Simulation summary

Task: estimate the DFT (PBEsol) result for tetragonal TiSiC$_2$ [#115].
Answer: density ρ 3.568 g/cm^3, mean distance to the closest neighbouring atom 1.937 angstrom, lattice parameter a 3.178 angstrom, c lattice constant 4.607 angstrom and average Ti-site bond length (4 nearest neighbors) 2.018 angstrom

Q: What does DFT (PBEsol) give for Ti4Co7Si6 [Im-3m]?
A: The density ρ is 6.279 g/cm^3, the mean distance to the closest neighbouring atom is 2.380 angstrom, the lattice parameter a is 7.420 angstrom and the average Si-site bond length (5 nearest neighbors) is 2.311 angstrom.

Task: estimate the DFT (PBEsol) result for HfTi3O8 [P2/c] (P2/c order with 25% unlike pairs).
Answer: density ρ 5.199 g/cm^3, mean distance to the closest neighbouring atom 1.934 angstrom, lattice parameter a 5.390 angstrom, unit cell dimension b 10.81 angstrom, c lattice constant 5.607 angstrom and angle between the a and c axes of the conventional cell 118.4 deg

Task: estimate the DFT (PBE) result for tetragonal In$_4$SbBi$_3$ [#99].
Answer: density ρ 8.183 g/cm^3 and mean distance to the closest neighbouring atom 3.135 angstrom

Task: estimate the DFT (PBEsol) result for cubic LiRhAl$_2$ [#225] ((001)-plane biaxial strain: +1%).
Answer: density ρ 5.046 g/cm^3, mean distance to the closest neighbouring atom 2.597 angstrom, shortest center-to-vertex distance in the Rh coordination polyhedron 2.597 angstrom, longest Rh bond length in the first coordination shell 2.597 angstrom and out-of-plane strain ε$_⊥$ for the (001) orientation -1.277 %

Task: estimate the DFT (PBEsol) result for BaInBi [I41md].
Answer: density ρ 6.905 g/cm^3, mean distance to the closest neighbouring atom 3.222 angstrom, lattice parameter a 4.837 angstrom, c lattice constant 18.96 angstrom and average Bi-site bond length (3 nearest neighbors) 2.985 angstrom

Task: estimate the DFT (PBE) result for tetragonal Zr$_2$Ta$_3$C$_2$N$_3$ [#107].
Answer: density ρ 11.39 g/cm^3, mean distance to the closest neighbouring atom 2.220 angstrom, lattice parameter a 3.185 angstrom, c lattice constant 22.75 angstrom and average Ta-site bond length (6 nearest neighbors) 2.250 angstrom

Q: What does DFT (PBEsol) give for YGaN2 [P3m1]?
A: The density ρ is 5.316 g/cm^3, the mean distance to the closest neighbouring atom is 2.034 angstrom, the lattice parameter a is 3.488 angstrom, the c lattice constant is 16.60 angstrom and the average Y-site bond length (4 nearest neighbors) is 2.197 angstrom.

Task: estimate the DFT (PBE) result for Ba4SnZr5O15 [Cmmm].
Answer: density ρ 6.043 g/cm^3, mean distance to the closest neighbouring atom 2.278 angstrom, lattice parameter a 5.964 angstrom, unit cell dimension b 29.80 angstrom, c lattice constant 4.219 angstrom and average Sn-site bond length (12 nearest neighbors) 2.976 angstrom

Q: What does DFT (PBEsol) give for trigonal In$_3$AlN$_2$P$_2$ [#156]?
A: The density ρ is 5.115 g/cm^3, the mean distance to the closest neighbouring atom is 2.233 angstrom, the lattice parameter a is 3.699 angstrom, the c lattice constant is 12.64 angstrom and the avg. 1NN shell distance (In site) is 2.203 angstrom.

Q: What does DFT (PBE) give for monoclinic SnSiO$_4$ [#14]?
A: The density ρ is 5.754 g/cm^3, the mean distance to the closest neighbouring atom is 1.833 angstrom, the lattice parameter a is 5.332 angstrom, the unit cell dimension b is 4.599 angstrom, the c lattice constant is 5.347 angstrom and the angle between the a and c axes of the conventional cell is 111.9 deg.

Task: estimate the DFT (PBE) result for LaBiSc2O6 [P-3m1, trigonal].
Answer: density ρ 5.853 g/cm^3, mean distance to the closest neighbouring atom 2.146 angstrom, lattice parameter a 3.712 angstrom, c lattice constant 12.69 angstrom and average Sc-site bond length (2 nearest neighbors) 2.065 angstrom

Task: estimate the DFT (PBEsol) result for hawleyite (CdS) ((001)-plane biaxial strain: -2%).
Answer: density ρ 4.933 g/cm^3, mean distance to the closest neighbouring atom 2.510 angstrom, shortest center-to-vertex distance in the S coordination polyhedron 2.510 angstrom, longest S bond length in the first coordination shell 2.510 angstrom and out-of-plane strain ε$_⊥$ for the (001) orientation 2.898 %
When unstrained CdS (hawleyite, F-43m) is measured, the density is 4.87 g/cm³ (calculated from X-ray cell).

Task: estimate the DFT (PBE) result for orthorhombic Ge$_3$SiO$_8$ [#44].
Answer: density ρ 5.556 g/cm^3, mean distance to the closest neighbouring atom 1.847 angstrom, lattice parameter a 6.256 angstrom, unit cell dimension b 6.262 angstrom and c lattice constant 11.41 angstrom

Task: estimate the PBE+D3(BJ) result for rhombohedral SbB$_5$N$_6$ [#155].
Answer: density ρ 3.446 g/cm^3, mean distance to the closest neighbouring atom 1.528 angstrom, lattice parameter a 4.686 angstrom, c lattice constant 19.75 angstrom and average Sb-site bond length (3 nearest neighbors) 2.072 angstrom

Q: What does DFT (PBEsol) give for tetragonal SnNbGe$_2$ [#115]?
A: The density ρ is 5.508 g/cm^3, the mean distance to the closest neighbouring atom is 2.558 angstrom, the lattice parameter a is 4.198 angstrom, the c lattice constant is 6.104 angstrom and the average Nb-site bond length (4 nearest neighbors) is 2.519 angstrom.

Q: What does DFT (PBEsol) give for cubic LaScAl$_2$O$_6$ [#225]?
A: The density ρ is 5.476 g/cm^3, the mean distance to the closest neighbouring atom is 2.003 angstrom, the lattice parameter a is 7.398 angstrom and the average Sc-site bond length (12 nearest neighbors) is 2.616 angstrom.

Task: estimate the PBE+D3(BJ) result for Rb5PF2 [P4/mmm].
Answer: density ρ 2.981 g/cm^3, mean distance to the closest neighbouring atom 2.850 angstrom, lattice parameter a 5.484 angstrom, c lattice constant 9.193 angstrom and average F-site bond length (5 nearest neighbors) 2.756 angstrom

Task: estimate the DFT (PBE) result for NbZr2TiO8 [P-4m2].
Answer: density ρ 5.674 g/cm^3, mean distance to the closest neighbouring atom 2.023 angstrom, lattice parameter a 3.557 angstrom, c lattice constant 10.44 angstrom and average Nb-site bond length (4 nearest neighbors) 2.007 angstrom

Task: estimate the DFT (PBEsol) result for CuPt7 [Fm-3m] (-0.5% uniaxial strain along [110]).
Answer: density ρ 20.29 g/cm^3, mean distance to the closest neighbouring atom 2.732 angstrom, shortest center-to-vertex distance in the Pt coordination polyhedron 2.732 angstrom, longest Pt bond length in the first coordination shell 2.748 angstrom and average transverse strain 0.169 %
Experiment gives unstrained CuPt7 (kitagohaite, Ca7Ge type, Fm-3m) a density of 19.958 g/cm³ (calculated from X-ray cell).

Task: estimate the DFT (PBE) result for hexagonal Ba$_3$PBi [#187].
Answer: density ρ 4.346 g/cm^3, mean distance to the closest neighbouring atom 3.218 angstrom, lattice parameter a 5.374 angstrom, c lattice constant 9.956 angstrom and avg. 1NN shell distance (Ba site) 3.117 angstrom

Q: What does DFT (PBE) give for orthorhombic Ga$_4$P$_3$As [#38]?
A: The density ρ is 4.308 g/cm^3, the mean distance to the closest neighbouring atom is 2.395 angstrom, the lattice parameter a is 3.935 angstrom, the unit cell dimension b is 7.869 angstrom, the c lattice constant is 11.12 angstrom and the average As-site bond length (4 nearest neighbors) is 2.449 angstrom.

Task: estimate the DFT-LDA result for triclinic Pb$_2$SSe [#2] (P$\bar{1}$ ordering).
Answer: density ρ 8.279 g/cm^3, mean distance to the closest neighbouring atom 2.952 angstrom, lattice parameter a 7.291 angstrom, unit cell dimension b 8.414 angstrom and c lattice constant 8.414 angstrom

Task: estimate the DFT (PBEsol) result for orthorhombic ScTiCu$_2$ [#25].
Answer: density ρ 6.047 g/cm^3, mean distance to the closest neighbouring atom 2.617 angstrom, lattice parameter a 2.995 angstrom, unit cell dimension b 4.317 angstrom, c lattice constant 4.671 angstrom and average Ti-site bond length (7 nearest neighbors) 2.682 angstrom